Calculated properties

* SnHg2STe2 in P-3m1: PET-OMat-S (machine-learned potential) min. optical phonon freq. at Γ (imag. as negative) -65.76 1/cm
* TaPt in Pm-3m: r²SCAN (remark: doubtful: the cell is unstable against strain in DFT) elastic constant C11 120.8 GPa, elastic constant C12 314.9 GPa, elastic constant C44 14.11 GPa